Calculated properties

Q: What does DFT-PBEsol give for KSbS₂ [No. 15] (+3.38% shear strain between [001] and [010])?
A: The hole mass (harmonic mean over directions) is 0.829 m_e, the energy relative to the unstrained cell is 0.657 meV/atom and the shear stress is 0.217 GPa.

Task: estimate the DFT (r2SCAN) result for Hf2ZrNbS8 [P-3m1].
Answer: density of states within about 0.4 eV of the Fermi level 0.206 states/eV per atom

Q: What does WC give for Al₆Cu₆Sc [No. 71]?
A: The density of states within about 0.4 eV of the Fermi level is 0.300 states/eV per atom.

Q: What does DFT (LDA) give for Co₇Mo₃Nb₃ [No. 160] (-1% uniaxial strain along [0001])?
A: The volume is 12.4 Å³/atom.

Q: What does WC give for ordered In₀.₅Ga₀.₅P [No. 156] (+4.5% biaxial strain in the (0001) plane)?
A: The energy relative to the unstrained cell is 40.76 meV/atom and the mean in-plane stress, positive in tension is 6.022 GPa.

Task: estimate the MACE-MPA-0 (machine-learned potential) result for Hf3SnO8 [Pmm2].
Answer: formation energy -3.17 eV/atom

Q: What does SevenNet-l3i5 (machine-learned potential) give for chalcopyrite AIS [No. 122] (-2% biaxial strain in the (110) plane) (remark: without LO-TO splitting)?
A: The highest zone-center phonon is 304 cm-1.

Q: What does revTPSS give for InYN₂ [No. 156]?
A: The volume is 13.7 Å³/atom.